Simulation summary

crystal	symmetry	system	theory	remark	result
YAuAgAl	F-43m	-	PBEsol	-	mean atomic volume 19.0 Å³/atom
RbCuO2	P2_1/m	-	SCAN0	-	calculated bandgap 4.09 eV
LiInTe2	Pnnm	-	r2SCAN	-	mean atomic volume 27.7 Å³/atom
NiCu3Al2	P3m1	-	r2SCAN+rVV10	-	mean density of states in a window of roughly ±0.4 eV centred on E_F 0.495 states/eV per atom
Nb5Ru	C2/m	-	PBEsol	-	a-axis lattice constant 4.567 Å; cell length b 13.66 Å; c-axis length 3.214 Å
B5N4P	I-4	-	PET-OMAD-S (machine-learned potential)	-	elastic stiffness constant C44 333.8 GPa; Voigt-Reuss-Hill Poisson ratio ν_VRH 0.136; empirically estimated Vickers hardness 42.28 GPa; longitudinal acoustic velocity (polycrystalline average) 14.04 km/s; isotropic aggregate V_S 9.118 km/s; Debye characteristic temperature from elastic data 1560 K
Ti6CO2	Pnnm	(001) surface, 4.4 Å film	HSE06	-	calculated bandgap 0.00 eV
Cu3AsS4	I-42m	Si substituting for As, 1 in 4	r2SCAN	-	ΔE_sub -2.12 eV
Ta5W4Ru	P4/mmm	(110) surface, 9.0 Å film	PBEsol	-	mean density of states in a window of roughly ±0.2 eV centred on E_F 0.787 states/eV per atom
B2 MnPd	-	Pb(Mn) defect, 1 out of 16	PBEsol	-	mean density of states in a window of roughly ±0.4 eV centred on E_F 0.623 states/eV per atom; spin polarization near the Fermi level -2.96 %; net spin magnetic moment per cell 3.896 μB; maximum local spin moment 3.896 μB
CaInClBr2	Cmcm	-	LDA	doubtful: it includes the strain energy of another functional's geometry	formation energy per atom -1.85 eV per atom
ScZn2Ga2	I4/mmm	Si(Ga) defect, 1 out of 10	r2SCAN	-	ΔE_sub 0.22 eV
Sr2Ir2CuSi3	Amm2	(010) face, 10.5 Å thick film	r2SCAN+SOC	doubtful: it includes the strain energy of another functional's geometry	surface energy γ 1.30 J m-2
Ba2IrZnO6	Fm-3m	Cl(O) defect, 1 out of 18	r2SCAN	not the ground state	ΔE_sub 1.83 eV
InTeS	P21/c	(001) surface, 13.2 Å film	PBEsol+D3(BJ)	doubtful: it includes the strain energy of another functional's geometry	surface energy γ 0.60 J m-2
V4Cr	R-3m	-	LDA	-	mean density of states in a window of roughly ±0.2 eV centred on E_F 1.393 states/eV per atom